Relaxed structures from a DFT study of Ag on Al's site in Al2O3 (R-3c)

They can include metastable forms and reference structures, such as a clean host or a free molecule. Learned potentials proposed many of the starting structures, and made any amorphous part.

A periodic cell (AgAl75O114, charge +2), relaxed in HSE06:
190
Lattice="4.7596 10.9917 -4.3321 7.1393 -9.6178 -4.3321 -11.8989 -1.374 -4.3321" pbc="T T T"
Al 0.005 -0.003 -11.099
Al 0.016 -2.76 -10.606
Al -2.377 1.393 -10.606
Al 2.384 1.374 -10.591
O -3.12 -5.387 -9.752
O -3.116 -2.871 -9.762
O -0.715 -1.263 -9.762
O -3.308 0.012 -9.762
O 1.466 -0.009 -9.752
O -0.931 -4.108 -9.725
O 1.654 -2.863 -9.749
O 4.037 -1.265 -9.745
O 6.22 -0.001 -9.75
O -0.736 1.247 -9.725
O 4.032 1.26 -9.745
O -3.107 2.863 -9.749
O 1.649 2.853 -9.744
O -0.922 4.117 -9.748
O -3.106 5.386 -9.75
Al -2.38 -1.374 -9.076
Al -4.781 -5.505 -8.91
Al 0.004 -5.5 -8.903
Al 2.399 -1.388 -8.91
Al 7.138 -1.377 -8.913
Al 4.761 2.746 -8.904
Al -4.756 2.771 -8.91
Al 0.001 2.753 -8.903
Al -2.394 6.867 -8.899
Al -2.412 -4.187 -8.46
Al 0.073 0.004 -8.46
Al -4.799 0.06 -8.46
Al -4.758 -8.244 -8.422
Al 2.392 -4.13 -8.433
Al 4.759 0.001 -8.422
Al 9.519 0 -8.433
Al -2.379 4.136 -8.433
Al 2.381 4.103 -8.419
Al -4.758 8.245 -8.424
O -3.841 -9.617 -7.578
O -6.408 -8.357 -7.578
O -1.656 -8.356 -7.578
O -4.031 -6.756 -7.58
O 0.725 -6.759 -7.579
O -6.216 -5.492 -7.581
O -1.46 -5.494 -7.577
O 3.306 -5.501 -7.585
O -4.032 -4.231 -7.583
O 0.742 -4.247 -7.584
O 5.488 -4.233 -7.583
O -6.429 -2.641 -7.584
O -1.591 -2.642 -7.633
O 3.105 -2.638 -7.581
O 7.865 -2.635 -7.589
O -3.872 -1.423 -7.633
O 0.921 -1.377 -7.583
O 5.682 -1.371 -7.579
O 10.441 -1.372 -7.581
O -6.407 -0.11 -7.577
O -1.676 -0.057 -7.633
O 3.107 -0.113 -7.58
O 7.87 -0.112 -7.581
O -4.027 1.485 -7.583
O 0.729 1.482 -7.577
O 5.49 1.482 -7.578
O 10.247 1.484 -7.581
O -6.214 2.746 -7.58
O 3.306 2.743 -7.578
O -1.452 2.766 -7.584
O 8.065 2.75 -7.589
O -4.027 4.007 -7.581
O 0.732 4.007 -7.579
O 5.489 4.006 -7.58
O -6.412 5.606 -7.578
O -1.649 5.613 -7.585
O 3.113 5.601 -7.579
O -3.838 6.869 -7.583
O 0.928 6.872 -7.585
O -6.41 8.128 -7.589
O -1.663 8.134 -7.577
O -4.034 9.731 -7.58
Al 9.514 -2.751 -6.767
Al 7.14 1.379 -6.767
Al -7.141 -6.867 -6.744
Al -2.38 -6.877 -6.735
Al 2.378 -6.867 -6.738
Al -4.84 -2.81 -6.729
Al 0.094 -2.787 -6.729
Al 4.758 -2.751 -6.744
Al -7.144 1.378 -6.735
Al 2.386 1.376 -6.735
Al -2.393 1.474 -6.729
Al -4.755 5.495 -6.744
Al -0.001 5.492 -6.738
Al 4.764 5.485 -6.73
Al -2.391 9.619 -6.73
Al -4.753 -5.522 -6.256
Al 0 -5.513 -6.254
Al 4.757 -5.495 -6.255
Al -7.153 -1.366 -6.254
Ag -2.379 -1.374 -6.338
Al 2.399 -1.356 -6.256
Al 7.122 -1.382 -6.274
Al -9.52 2.744 -6.259
Al -4.784 2.755 -6.256
Al 0.015 2.756 -6.254
Al 4.757 2.751 -6.259
Al -2.379 6.866 -6.255
Al 7.142 6.871 -6.255
Al 2.378 -9.616 -6.241
Al 2.379 6.867 -6.241
O 4.034 -9.731 -5.423
O 1.651 -8.131 -5.416
O 6.409 -8.134 -5.418
O -0.925 -6.873 -5.412
O 3.836 -6.87 -5.421
O -3.105 -5.615 -5.411
O 1.649 -5.606 -5.415
O 6.406 -5.612 -5.413
O -5.48 -4.019 -5.409
O -0.722 -3.994 -5.425
O 4.028 -4.009 -5.418
O -3.327 -2.826 -5.424
O -8.059 -2.747 -5.415
O 1.461 -2.737 -5.409
O 6.213 -2.749 -5.417
O -10.246 -1.486 -5.416
O -5.477 -1.5 -5.425
O -0.648 -1.469 -5.424
O 4.035 -1.484 -5.416
O -7.868 0.115 -5.412
O 1.655 0.118 -5.411
O 6.428 0.112 -5.393
O -3.163 0.173 -5.424
O -10.443 1.374 -5.412
O -5.689 1.374 -5.411
O -0.939 1.371 -5.425
O 3.844 1.374 -5.412
O -7.872 2.641 -5.412
O -3.119 2.633 -5.409
O 1.655 2.635 -5.412
O 6.414 2.647 -5.42
O -5.492 4.236 -5.416
O -0.729 4.231 -5.415
O 4.033 4.235 -5.412
O -3.301 5.492 -5.418
O 1.457 5.495 -5.416
O 6.216 5.502 -5.413
O -0.727 6.756 -5.421
O 4.031 6.76 -5.418
O 1.651 8.358 -5.423
O 6.411 8.357 -5.421
O 3.835 9.616 -5.423
Al 4.759 -8.241 -4.581
Al 2.389 -4.133 -4.567
Al -9.521 -0.001 -4.572
Al 4.755 -0.002 -4.571
Al -2.374 4.135 -4.567
Al 2.381 4.124 -4.572
Al 4.763 8.243 -4.581
Al -2.345 -4.174 -4.538
Al -4.821 -0.004 -4.538
Al 0.028 0.055 -4.538
Al 2.378 -6.869 -4.092
Al 4.747 -2.755 -4.101
Al -7.156 1.382 -4.087
Al 2.395 1.384 -4.087
Al 0 5.494 -4.092
Al 4.759 5.495 -4.089
Al -4.79 -2.752 -4.045
Al 0.019 -2.773 -4.045
Al -2.367 1.402 -4.045
O 3.11 -5.385 -3.251
O -1.651 -2.857 -3.27
O 3.103 -2.861 -3.253
O -4.027 -1.264 -3.27
O 0.724 -1.259 -3.253
O -1.46 -0.002 -3.27
O -4.031 1.256 -3.253
O 0.926 -4.134 -3.245
O -6.224 -0.001 -3.247
O 3.304 0.004 -3.246
O 0.732 1.269 -3.247
O -1.642 2.869 -3.245
O 3.111 2.865 -3.246
O 0.926 4.124 -3.248
O 3.111 5.387 -3.246
Al -2.379 -1.374 -2.408
Al 2.384 -1.374 -2.406
Al 0.007 2.757 -2.397
Al 0.003 0 -1.909

A periodic cell (AgAl75O114, charge +1, net moment 1 μB), relaxed in HSE06:
190
Lattice="4.7596 10.9917 -4.3321 7.1393 -9.6178 -4.3321 -11.8989 -1.374 -4.3321" pbc="T T T"
Al 0.004 0.003 -11.098
Al 0.012 -2.753 -10.603
Al -2.374 1.389 -10.606
Al 2.386 1.374 -10.593
O -0.712 -1.259 -9.775
O -3.313 0.01 -9.772
O 1.47 -0.005 -9.755
O -0.712 1.272 -9.774
O -3.108 2.86 -9.751
O -0.926 4.118 -9.751
O -3.115 -5.381 -9.749
O -0.926 -4.112 -9.735
O -3.104 -2.855 -9.75
O 1.654 -2.861 -9.749
O 4.036 -1.264 -9.745
O 6.22 -0.001 -9.749
O 4.034 1.261 -9.746
O 1.655 2.851 -9.747
O -3.117 5.378 -9.747
Al -2.363 -1.346 -9.009
Al -4.773 -5.502 -8.907
Al 0.003 -5.496 -8.903
Al 2.392 -1.382 -8.908
Al 7.138 -1.376 -8.906
Al 4.761 2.747 -8.905
Al -4.758 2.764 -8.909
Al 0.002 2.754 -8.912
Al -2.402 6.862 -8.9
Al -4.787 0.043 -8.45
Al 0.053 0.017 -8.462
Al -4.759 -8.244 -8.424
Al -2.404 -4.159 -8.448
Al 2.39 -4.126 -8.43
Al 4.762 0.001 -8.422
Al 9.518 0 -8.432
Al -2.38 4.132 -8.431
Al 2.38 4.104 -8.421
Al -4.759 8.246 -8.425
O -1.649 0.008 -7.729
O -3.833 -9.618 -7.59
O -6.412 -8.353 -7.589
O -1.653 -8.355 -7.58
O -4.032 -6.759 -7.581
O 0.725 -6.756 -7.579
O -6.22 -5.499 -7.587
O -1.461 -5.492 -7.578
O 3.306 -5.498 -7.584
O -4.035 -4.237 -7.583
O 0.741 -4.242 -7.582
O 5.49 -4.234 -7.58
O -6.421 -2.641 -7.58
O -1.587 -2.641 -7.627
O 3.109 -2.636 -7.581
O 7.869 -2.633 -7.58
O -3.872 -1.41 -7.616
O 0.925 -1.37 -7.585
O 5.684 -1.37 -7.577
O 10.442 -1.373 -7.585
O -6.408 -0.109 -7.579
O 3.112 -0.112 -7.579
O 7.869 -0.112 -7.583
O -4.031 1.488 -7.585
O 0.739 1.49 -7.586
O 5.491 1.484 -7.58
O 10.247 1.486 -7.591
O -6.216 2.748 -7.579
O 3.308 2.744 -7.579
O -1.448 2.771 -7.589
O 8.063 2.751 -7.591
O -4.03 4.008 -7.583
O 0.733 4.006 -7.577
O 5.489 4.008 -7.58
O -6.412 5.607 -7.581
O -1.657 5.607 -7.575
O 3.11 5.599 -7.579
O -3.841 6.869 -7.582
O -6.409 8.131 -7.592
O -1.66 8.129 -7.574
O -4.03 9.731 -7.581
O 0.916 6.849 -7.548
Al 9.52 -2.746 -6.754
Al -2.376 1.439 -6.758
Al 7.142 1.379 -6.759
Al -7.143 -6.869 -6.744
Al -2.382 -6.875 -6.735
Al 2.377 -6.866 -6.738
Al -4.816 -2.804 -6.709
Al 0.075 -2.771 -6.731
Al 4.762 -2.749 -6.741
Al -7.141 1.378 -6.734
Al 2.387 1.376 -6.737
Al -4.758 5.495 -6.742
Al -0.007 5.483 -6.727
Al 4.759 5.489 -6.732
Al -2.385 9.616 -6.733
Al -4.762 -5.515 -6.254
Al -0.003 -5.504 -6.254
Al 4.759 -5.494 -6.257
Al -7.147 -1.37 -6.254
Ag -2.374 -1.373 -6.288
Al 2.396 -1.361 -6.257
Al 7.134 -1.375 -6.262
Al -9.52 2.749 -6.256
Al -4.771 2.751 -6.256
Al 0.014 2.751 -6.261
Al 4.76 2.75 -6.258
Al -2.378 6.867 -6.254
Al 7.137 6.869 -6.257
Al 2.379 -9.615 -6.247
Al 2.37 6.864 -6.242
O 4.033 -9.73 -5.424
O 1.65 -8.13 -5.415
O 6.41 -8.133 -5.421
O -0.922 -6.872 -5.413
O 3.835 -6.868 -5.421
O -3.111 -5.633 -5.409
O 1.649 -5.606 -5.415
O 6.409 -5.61 -5.417
O -5.53 -4.042 -5.415
O -0.73 -3.997 -5.421
O 4.031 -4.009 -5.417
O -3.409 -2.916 -5.373
O -8.066 -2.746 -5.414
O 1.469 -2.745 -5.413
O 6.217 -2.747 -5.416
O -10.247 -1.484 -5.416
O -5.487 -1.497 -5.419
O -0.624 -1.473 -5.399
O 4.036 -1.484 -5.414
O -7.868 0.115 -5.413
O 1.663 0.119 -5.411
O 6.421 0.114 -5.4
O -3.16 0.201 -5.404
O -10.441 1.376 -5.415
O -5.689 1.376 -5.41
O -0.929 1.368 -5.432
O 3.846 1.375 -5.412
O -7.871 2.641 -5.411
O -3.109 2.645 -5.419
O 1.656 2.635 -5.412
O 6.412 2.645 -5.418
O -5.49 4.235 -5.416
O -0.725 4.229 -5.412
O 4.032 4.234 -5.412
O -3.303 5.495 -5.415
O 1.458 5.49 -5.402
O 6.213 5.499 -5.414
O -0.732 6.754 -5.407
O 4.027 6.758 -5.418
O 1.649 8.358 -5.417
O 6.41 8.355 -5.419
O 3.835 9.615 -5.424
Al 4.758 -8.241 -4.582
Al 2.388 -4.129 -4.57
Al -9.52 0.001 -4.574
Al 4.76 -0.002 -4.569
Al -2.375 4.132 -4.572
Al 2.381 4.122 -4.569
Al 4.76 8.243 -4.58
Al -2.372 -4.174 -4.544
Al -4.809 -0.007 -4.544
Al 0.03 0.047 -4.544
Al 2.378 -6.869 -4.093
Al -4.777 -2.777 -4.055
Al 0.01 -2.765 -4.056
Al 4.753 -2.752 -4.096
Al -7.151 1.382 -4.088
Al -2.375 1.397 -4.067
Al 2.396 1.382 -4.089
Al 0.004 5.495 -4.086
Al 4.759 5.495 -4.089
O 3.106 -5.384 -3.252
O -1.659 -2.86 -3.264
O 3.106 -2.862 -3.251
O -4.031 -1.266 -3.265
O -1.458 0 -3.266
O 0.923 -4.13 -3.246
O 0.731 -1.26 -3.244
O -6.223 0 -3.246
O 3.305 0.003 -3.246
O -4.035 1.262 -3.246
O 0.735 1.268 -3.249
O -1.644 2.865 -3.249
O 3.112 2.864 -3.246
O 0.926 4.123 -3.244
O 3.112 5.386 -3.244
Al -2.382 -1.375 -2.412
Al 2.384 -1.374 -2.404
Al 0.005 2.754 -2.401
Al 0.002 -0.002 -1.915

A periodic cell (AgAl75O114, net moment 2 μB), relaxed in HSE06:
190
Lattice="4.7596 10.9917 -4.3321 7.1393 -9.6178 -4.3321 -11.8989 -1.374 -4.3321" pbc="T T T"
Al -0.002 -0.001 -11.085
Al 0.001 -2.751 -10.596
Al -2.378 1.375 -10.596
Al 2.381 1.371 -10.591
O -3.114 -5.389 -9.752
O -0.92 -4.137 -9.769
O -3.105 -2.868 -9.77
O -0.724 -1.256 -9.771
O -3.311 0 -9.77
O 1.464 -0.004 -9.752
O 6.219 0.002 -9.752
O -0.717 1.271 -9.769
O 1.65 -2.859 -9.75
O 4.033 -1.26 -9.748
O 4.031 1.262 -9.747
O -3.109 2.857 -9.75
O 1.652 2.85 -9.746
O -0.926 4.118 -9.749
O -3.116 5.376 -9.746
Al -4.766 -5.5 -8.905
Al 0.002 -5.496 -8.907
Al -2.38 -1.375 -8.94
Al 2.387 -1.378 -8.905
Al 7.138 -1.376 -8.909
Al -0.002 2.749 -8.907
Al 4.758 2.747 -8.904
Al -4.76 2.755 -8.905
Al -2.398 6.862 -8.904
Al -4.759 -8.246 -8.423
Al -2.387 -4.151 -8.449
Al 2.385 -4.123 -8.426
Al -4.78 0.02 -8.449
Al 0.028 0.007 -8.449
Al 4.761 0 -8.423
Al 9.519 -0.001 -8.433
Al -2.382 4.126 -8.426
Al 2.377 4.106 -8.422
Al -4.761 8.247 -8.421
O -1.568 -2.684 -7.686
O -3.92 -1.423 -7.686
O -1.652 -0.016 -7.686
O -3.835 -9.62 -7.586
O -6.412 -8.357 -7.586
O -1.655 -8.357 -7.579
O -4.033 -6.764 -7.58
O 0.724 -6.757 -7.578
O -6.219 -5.503 -7.587
O -1.46 -5.504 -7.584
O 3.304 -5.49 -7.575
O -4.033 -4.245 -7.587
O 0.74 -4.245 -7.583
O 5.492 -4.233 -7.581
O -6.425 -2.641 -7.583
O 3.115 -2.635 -7.587
O 7.868 -2.637 -7.588
O 0.933 -1.371 -7.587
O 5.683 -1.375 -7.586
O 10.443 -1.374 -7.592
O -6.415 -0.107 -7.584
O 3.114 -0.112 -7.58
O 7.868 -0.114 -7.592
O -4.039 1.492 -7.587
O 0.736 1.486 -7.584
O 5.488 1.488 -7.586
O 10.247 1.486 -7.592
O 3.304 2.744 -7.579
O 8.062 2.747 -7.588
O -6.22 2.752 -7.58
O -1.454 2.762 -7.583
O -4.035 4.014 -7.587
O 0.729 4.004 -7.578
O 5.486 4.01 -7.578
O -6.411 5.608 -7.586
O -1.658 5.606 -7.575
O 3.109 5.598 -7.58
O -3.84 6.871 -7.581
O -6.41 8.131 -7.588
O -1.658 8.131 -7.577
O -4.03 9.73 -7.578
O 0.915 6.85 -7.549
Al 9.52 -2.747 -6.753
Al 7.14 1.372 -6.753
Al -7.141 -6.873 -6.74
Al -2.383 -6.874 -6.736
Al 2.374 -6.859 -6.73
Al -4.79 -2.777 -6.738
Al 0.04 -2.761 -6.738
Al 4.762 -2.748 -6.74
Al -7.141 1.378 -6.736
Al -2.389 1.414 -6.738
Al 2.385 1.372 -6.736
Al -4.761 5.498 -6.74
Al -0.007 5.484 -6.73
Al 4.759 5.492 -6.735
Al -2.382 9.619 -6.735
Al -4.763 -5.504 -6.254
Al -0.004 -5.499 -6.259
Al 4.761 -5.498 -6.257
Al -7.14 -1.37 -6.259
Al 2.388 -1.374 -6.254
Al 7.137 -1.374 -6.264
Al -9.522 2.747 -6.259
Al 0.004 2.745 -6.259
Al 4.761 2.749 -6.259
Al -4.764 2.754 -6.254
Al -2.38 6.871 -6.257
Al 7.138 6.868 -6.257
Al 2.382 -9.609 -6.25
Ag -2.38 -1.375 -6.221
Al 2.371 6.866 -6.25
O 4.034 -9.73 -5.421
O 1.646 -8.131 -5.406
O 6.412 -8.135 -5.42
O -0.923 -6.873 -5.414
O 3.837 -6.866 -5.411
O -3.112 -5.634 -5.409
O 1.648 -5.612 -5.412
O 6.412 -5.612 -5.416
O -5.534 -4.036 -5.421
O -0.73 -4.007 -5.422
O 4.041 -4.014 -5.414
O -3.411 -2.914 -5.368
O 1.502 -2.775 -5.421
O -8.064 -2.744 -5.412
O 6.219 -2.748 -5.417
O -10.244 -1.483 -5.406
O -5.485 -1.487 -5.422
O -0.531 -1.498 -5.368
O 4.035 -1.488 -5.417
O -7.87 0.113 -5.414
O 1.674 0.121 -5.409
O 6.397 0.117 -5.437
O -3.197 0.288 -5.368
O -10.441 1.373 -5.415
O -5.702 1.389 -5.409
O -0.925 1.371 -5.422
O 3.844 1.379 -5.414
O -7.876 2.639 -5.414
O 1.654 2.636 -5.414
O 6.41 2.643 -5.419
O -3.108 2.688 -5.421
O -5.489 4.238 -5.417
O -0.724 4.233 -5.412
O 4.03 4.233 -5.415
O -3.305 5.506 -5.414
O 1.459 5.49 -5.406
O 6.214 5.496 -5.416
O -0.733 6.755 -5.411
O 4.028 6.758 -5.42
O 1.65 8.357 -5.421
O 6.415 8.352 -5.411
O 3.836 9.615 -5.421
Al 4.759 -8.243 -4.577
Al -2.369 -4.165 -4.551
Al 2.395 -4.135 -4.572
Al -9.519 0.001 -4.571
Al -4.802 0.011 -4.551
Al 0.031 0.03 -4.551
Al 4.759 -0.003 -4.575
Al -2.377 4.141 -4.572
Al 2.381 4.12 -4.571
Al 4.761 8.243 -4.577
Al 2.377 -6.874 -4.089
Al -4.774 -2.772 -4.072
Al 4.757 -2.753 -4.094
Al 0.028 -2.75 -4.072
Al -7.151 1.384 -4.09
Al -2.393 1.398 -4.072
Al 2.395 1.378 -4.09
Al 0.004 5.494 -4.089
Al 4.758 5.496 -4.091
O -1.652 -2.862 -3.263
O -4.031 -1.261 -3.263
O -1.455 -0.001 -3.263
O 3.106 5.382 -3.254
O 3.108 -5.388 -3.249
O 0.926 -4.128 -3.245
O 3.113 -2.866 -3.243
O 0.75 -1.26 -3.217
O -6.225 0.004 -3.248
O 3.306 0.002 -3.246
O -4.044 1.278 -3.217
O 0.737 1.266 -3.248
O -1.648 2.865 -3.245
O 3.11 2.862 -3.247
O 0.923 4.119 -3.246
Al -2.38 -1.375 -2.418
Al 2.392 -1.375 -2.397
Al 0.003 2.748 -2.403
Al 0.007 -0.007 -1.918

A periodic cell (AgAl75O114, charge -1, net moment 1 μB), relaxed in HSE06:
190
Lattice="4.7596 10.9917 -4.3321 7.1393 -9.6178 -4.3321 -11.8989 -1.374 -4.3321" pbc="T T T"
Al -0.004 -0.004 -11.077
Al -0.008 -2.749 -10.589
Al -2.38 1.361 -10.582
Al 2.38 1.369 -10.589
O -3.116 -5.396 -9.756
O -0.911 -4.172 -9.818
O -3.104 -2.875 -9.782
O -0.721 -1.247 -9.78
O -3.308 -0.011 -9.759
O 1.467 0 -9.75
O 6.219 0.005 -9.752
O -0.713 1.277 -9.775
O 1.645 -2.856 -9.748
O 4.032 -1.255 -9.746
O 4.032 1.264 -9.746
O 1.652 2.846 -9.744
O -3.109 2.855 -9.748
O -0.927 4.118 -9.746
O -3.119 5.372 -9.743
Al -4.761 -5.499 -8.901
Al 0.002 -5.496 -8.914
Al -2.364 -1.4 -8.858
Al 2.381 -1.374 -8.9
Al 7.139 -1.373 -8.907
Al -4.762 2.749 -8.899
Al -0.005 2.745 -8.904
Al 4.757 2.748 -8.9
Al -2.401 6.859 -8.903
Al -2.373 -4.147 -8.459
Al -4.76 -8.248 -8.421
Al 2.379 -4.118 -8.42
Al -4.762 0.003 -8.438
Al 0.01 0.005 -8.44
Al 4.761 0.001 -8.421
Al 9.519 0.001 -8.433
Al -2.384 4.119 -8.418
Al 2.374 4.103 -8.423
Al -4.762 8.248 -8.42
O -1.526 -2.729 -7.78
O -3.918 -1.426 -7.68
O -1.639 -0.024 -7.673
O -3.834 -9.622 -7.586
O -6.411 -8.359 -7.583
O -1.656 -8.359 -7.579
O -4.034 -6.77 -7.578
O 0.723 -6.756 -7.575
O -6.22 -5.508 -7.585
O -1.46 -5.515 -7.59
O 3.303 -5.477 -7.562
O -4.032 -4.255 -7.59
O 0.74 -4.25 -7.583
O 5.495 -4.226 -7.579
O -6.42 -2.642 -7.579
O 3.118 -2.633 -7.585
O 7.869 -2.638 -7.592
O 0.938 -1.37 -7.587
O 5.684 -1.375 -7.586
O 10.443 -1.374 -7.6
O -6.413 -0.107 -7.582
O 3.116 -0.11 -7.578
O 7.867 -0.113 -7.594
O -4.044 1.504 -7.593
O 0.738 1.487 -7.583
O 5.488 1.487 -7.583
O 10.247 1.487 -7.593
O 3.303 2.743 -7.578
O 8.061 2.744 -7.58
O -6.225 2.756 -7.58
O -1.455 2.757 -7.58
O -4.041 4.023 -7.592
O 0.728 4.003 -7.576
O 5.485 4.009 -7.574
O -6.407 5.612 -7.594
O -1.661 5.604 -7.569
O 3.108 5.593 -7.579
O -3.841 6.875 -7.58
O -6.409 8.133 -7.59
O -1.657 8.132 -7.574
O -4.028 9.73 -7.577
O 0.911 6.844 -7.535
Al -0.014 -2.752 -6.768
Al 9.523 -2.748 -6.754
Al -7.139 -6.878 -6.734
Al -2.384 -6.875 -6.736
Al 2.369 -6.849 -6.718
Al -4.76 -2.765 -6.742
Al 4.763 -2.743 -6.735
Al -7.138 1.38 -6.735
Al -2.394 1.382 -6.729
Al 2.382 1.368 -6.734
Al 7.143 1.367 -6.74
Al -4.764 5.5 -6.737
Al -0.008 5.483 -6.725
Al 4.758 5.492 -6.733
Al -2.378 9.623 -6.734
Al 2.384 -9.601 -6.252
Al -4.765 -5.498 -6.252
Al -0.006 -5.494 -6.265
Al 4.762 -5.498 -6.253
Al -7.13 -1.373 -6.257
Al 7.146 -1.373 -6.258
Al -9.524 2.746 -6.261
Al -0.004 2.742 -6.258
Al 4.763 2.746 -6.256
Al -2.38 6.878 -6.256
Al 2.369 6.868 -6.253
Al 7.137 6.866 -6.255
Al 2.375 -1.387 -6.249
Al -4.749 2.756 -6.246
Ag -2.388 -1.374 -6.093
O 4.035 -9.729 -5.417
O 1.643 -8.131 -5.393
O 6.411 -8.136 -5.419
O -0.923 -6.875 -5.413
O 3.838 -6.861 -5.398
O -3.113 -5.645 -5.406
O 1.647 -5.616 -5.406
O 6.414 -5.611 -5.413
O -5.551 -4.044 -5.421
O -0.733 -4.016 -5.424
O 4.048 -4.015 -5.408
O -3.43 -2.96 -5.355
O 1.519 -2.794 -5.419
O -8.065 -2.744 -5.409
O 6.22 -2.748 -5.416
O -10.244 -1.482 -5.404
O -5.483 -1.484 -5.415
O -0.49 -1.516 -5.359
O 4.034 -1.489 -5.414
O -7.872 0.109 -5.413
O 1.676 0.121 -5.406
O 6.391 0.114 -5.443
O -3.258 0.421 -5.354
O -10.442 1.37 -5.415
O -5.722 1.404 -5.406
O -0.923 1.378 -5.414
O 3.844 1.378 -5.411
O -7.884 2.636 -5.414
O 1.652 2.636 -5.413
O 6.409 2.639 -5.418
O -3.099 2.759 -5.427
O -5.486 4.241 -5.416
O -0.718 4.241 -5.408
O 4.03 4.231 -5.417
O -3.308 5.526 -5.408
O 1.461 5.49 -5.404
O 6.212 5.492 -5.417
O -0.734 6.759 -5.408
O 4.028 6.757 -5.421
O 1.649 8.359 -5.422
O 6.416 8.351 -5.409
O 3.836 9.616 -5.422
Al 4.76 -8.243 -4.57
Al -2.37 -4.17 -4.554
Al 2.4 -4.139 -4.571
Al -9.519 0 -4.571
Al -4.795 0.031 -4.56
Al 0.021 0.023 -4.557
Al 4.763 -0.003 -4.573
Al 2.381 4.118 -4.572
Al -2.375 4.165 -4.569
Al 4.761 8.243 -4.575
Al 2.377 -6.878 -4.083
Al -4.772 -2.776 -4.077
Al 0.042 -2.75 -4.087
Al 4.762 -2.752 -4.088
Al -7.152 1.386 -4.091
Al -2.418 1.421 -4.08
Al 2.392 1.374 -4.09
Al 0.009 5.496 -4.089
Al 4.758 5.497 -4.09
O -1.649 -2.865 -3.263
O -4.03 -1.256 -3.265
O -1.46 0.004 -3.267
O 3.101 5.376 -3.265
O 3.108 -5.391 -3.245
O 0.928 -4.131 -3.242
O 3.118 -2.868 -3.236
O 0.755 -1.261 -3.206
O -6.226 0.008 -3.247
O 3.308 0.001 -3.244
O -4.053 1.296 -3.182
O 0.736 1.265 -3.245
O -1.651 2.873 -3.238
O 3.109 2.858 -3.248
O 0.921 4.116 -3.246
Al -2.378 -1.372 -2.426
Al 2.395 -1.376 -2.395
Al -0.001 2.746 -2.402
Al 0.007 -0.008 -1.923
